[PET-MAD-S 1.6 (machine-learned potential)] Sn3As2Se6 (P-3): lowest zone-center optical phonon frequency (negative if imaginary) = 43.16 cm-1
[PET-MAD-S 1.6 (machine-learned potential)] ZrAgIn (P-62m): lowest zone-center optical phonon frequency (negative if imaginary) = 44.64 cm-1
[GGA-PBEsol] monoclinic CuBiO2 (No. 11), under biaxial strain of -0.75% in the (001) plane: lowest zone-center optical phonon frequency (negative if imaginary) = 66.93 cm-1
[HSE12s] tetragonal Ti2TaMoNi2 (No. 99): lowest zone-center optical phonon frequency (negative if imaginary) = -65.17 cm-1
[r²SCAN] hexagonal Pd5Ni (No. 189) (remark: doubtful: the run may have ended in a false, metastable or unconverged electronic or spin state): lowest zone-center optical phonon frequency (negative if imaginary) = -220.7 cm-1
[MACE-MPA-0 (machine-learned potential)] tetragonal MgCdZn2O4 (No. 119): lowest zone-center optical phonon frequency (negative if imaginary) = 99.36 cm-1
[MACE-MPA-0 (machine-learned potential)] Fe3PdTe8 (C2/m): lowest zone-center optical phonon frequency (negative if imaginary) = 45.05 cm-1
[HSEsol] hexagonal TiPdSi (No. 186): lowest zone-center optical phonon frequency (negative if imaginary) = 121.5 cm-1